First-principles data

NiFe (P4/nmm), (100) face, 7.3 Å thick film by EAM (force field) => surface formation energy 1.98 J/m2
MnFeAs (F-43m), Zn atom occupying a Mn lattice site (Zn_Mn), on 1 of 8 sublattice sites by r2SCAN+rVV10 (remark: doubtful: the run may have ended in a false, metastable or unconverged electronic or spin state) => mean density of states in a window of roughly ±0.4 eV centred on EF 0.605 states/eV per atom, spin polarization around the Fermi energy -4.24 %, net spin magnetic moment per cell 39.09 Bohr magnetons, highest spin magnetic moment among all atomic sites 3.622 Bohr magnetons